Simulation summary

InAsSe₃ (space group Cmc2₁, orthorhombic), cerium-on-indium substitution, in the growth that favours it most by r2SCAN+rVV10 with HSE06 band edges (remark: further charges may be stable) → formation energy with Fermi level at valence band top (charge +1) 0.65 eV, formation energy with Fermi level at valence band top (charge 0) 1.06 eV, formation energy with Fermi level at valence band top (charge -1) 2.64 eV